Computed values

compound, symmetry, method, result
MnO5S, P-1, r2SCAN+U, ⟨V_Bader⟩(Mn) 7.1 Å^3; ⟨V_Bader⟩(S) 3.4 Å^3; ⟨V_Bader⟩(O) 14.1 Å^3
AuCo2Hf5, I4/mcm, r2SCAN, ⟨V_Bader⟩(Hf) 15.8 Å^3; ⟨V_Bader⟩(Co) 19.5 Å^3; ⟨V_Bader⟩(Au) 28.2 Å^3
CoNbNiPt, Pmmm, r2SCAN, ⟨V_Bader⟩(Nb) 12.2 Å^3; ⟨V_Bader⟩(Co) 11.4 Å^3; ⟨V_Bader⟩(Ni) 11.5 Å^3; ⟨V_Bader⟩(Pt) 18.1 Å^3
Co2Ga4RuY, R-3m, r2SCAN, ⟨V_Bader⟩(Y) 16.4 Å^3; ⟨V_Bader⟩(Co) 14.7 Å^3; ⟨V_Bader⟩(Ru) 16.4 Å^3; ⟨V_Bader⟩(Ga) 15.5 Å^3
LaSbSn, Cmcm, r2SCAN+rVV10, ⟨V_Bader⟩(La) 23.4 Å^3; ⟨V_Bader⟩(Sn) 30.6 Å^3; ⟨V_Bader⟩(Sb) 33.2 Å^3
Sr6IrZn, C2/m, r2SCAN+rVV10, ⟨V_Bader⟩(Sr) 37.0 Å^3; ⟨V_Bader⟩(Ir) 65.3 Å^3; ⟨V_Bader⟩(Zn) 65.3 Å^3
GaSbTi6, Amm2, r2SCAN, ⟨V_Bader⟩(Ti) 14.1 Å^3; ⟨V_Bader⟩(Ga) 23.3 Å^3; ⟨V_Bader⟩(Sb) 28.4 Å^3
LaMnC2, Amm2, r2SCAN, ⟨V_Bader⟩(La) 20.4 Å^3; ⟨V_Bader⟩(Mn) 13.5 Å^3; ⟨V_Bader⟩(C) 12.3 Å^3
CeCs2PuSe4, P2/m, r2SCAN+rVV10, ⟨V_Bader⟩(Cs) 38.4 Å^3; ⟨V_Bader⟩(Ce) 21.7 Å^3; ⟨V_Bader⟩(Pu) 22.3 Å^3; ⟨V_Bader⟩(Se) 38.5 Å^3
CrGa3Ru4, I4/mmm, r2SCAN, ⟨V_Bader⟩(Cr) 9.6 Å^3; ⟨V_Bader⟩(Ru) 16.3 Å^3; ⟨V_Bader⟩(Ga) 10.9 Å^3
Cd3Na3O8Os, R-3m, r2SCAN, ⟨V_Bader⟩(Na) 8.2 Å^3; ⟨V_Bader⟩(Cd) 15.7 Å^3; ⟨V_Bader⟩(Os) 9.4 Å^3; ⟨V_Bader⟩(O) 14.9 Å^3
beta-NO3Tl, -, r2SCAN, ⟨V_Bader⟩(Tl) 28.3 Å^3; ⟨V_Bader⟩(N) 5.1 Å^3; ⟨V_Bader⟩(O) 14.0 Å^3
SrNiRhGa2, I-4m2, r2SCAN, ⟨V_Bader⟩(Sr) 18.3 Å^3; ⟨V_Bader⟩(Ni) 16.2 Å^3; ⟨V_Bader⟩(Rh) 21.4 Å^3; ⟨V_Bader⟩(Ga) 18.6 Å^3
Mo3TaV2, P4/mmm, r2SCAN, ⟨V_Bader⟩(Ta) 15.1 Å^3; ⟨V_Bader⟩(V) 11.0 Å^3; ⟨V_Bader⟩(Mo) 17.9 Å^3
MnRhZn4, Immm, r2SCAN, ⟨V_Bader⟩(Mn) 12.1 Å^3; ⟨V_Bader⟩(Rh) 18.1 Å^3; ⟨V_Bader⟩(Zn) 13.1 Å^3
KNaC2, Pnma, r2SCAN, ⟨V_Bader⟩(K) 21.5 Å^3; ⟨V_Bader⟩(Na) 9.7 Å^3; ⟨V_Bader⟩(C) 22.6 Å^3
B2Fe5Si, I4/mcm, r2SCAN, ⟨V_Bader⟩(Fe) 10.0 Å^3; ⟨V_Bader⟩(Si) 12.6 Å^3; ⟨V_Bader⟩(B) 8.1 Å^3
Ba2Hf3O8, C2/m, r2SCAN, ⟨V_Bader⟩(Ba) 26.1 Å^3; ⟨V_Bader⟩(Hf) 10.3 Å^3; ⟨V_Bader⟩(O) 16.3 Å^3
AlAuS2, C2, r2SCAN, ⟨V_Bader⟩(Au) 25.0 Å^3; ⟨V_Bader⟩(Al) 5.3 Å^3; ⟨V_Bader⟩(S) 29.9 Å^3
PtRhZn, Cm, r2SCAN, ⟨V_Bader⟩(Rh) 14.7 Å^3; ⟨V_Bader⟩(Pt) 17.1 Å^3; ⟨V_Bader⟩(Zn) 10.7 Å^3
CaFMgNbO4, C2/c, r2SCAN, ⟨V_Bader⟩(Ca) 12.6 Å^3; ⟨V_Bader⟩(Mg) 4.5 Å^3; ⟨V_Bader⟩(Nb) 11.1 Å^3; ⟨V_Bader⟩(O) 16.1 Å^3; ⟨V_Bader⟩(F) 13.5 Å^3
Ca3MgSr4, P4/mmm, r2SCAN, ⟨V_Bader⟩(Sr) 32.1 Å^3; ⟨V_Bader⟩(Ca) 62.9 Å^3; ⟨V_Bader⟩(Mg) 55.9 Å^3
Bi2La3S, P-3m1, r2SCAN+rVV10, ⟨V_Bader⟩(La) 24.5 Å^3; ⟨V_Bader⟩(Bi) 45.0 Å^3; ⟨V_Bader⟩(S) 30.9 Å^3
BiCaLa, I4/mmm, r2SCAN+rVV10, ⟨V_Bader⟩(Ca) 16.5 Å^3; ⟨V_Bader⟩(La) 30.1 Å^3; ⟨V_Bader⟩(Bi) 51.6 Å^3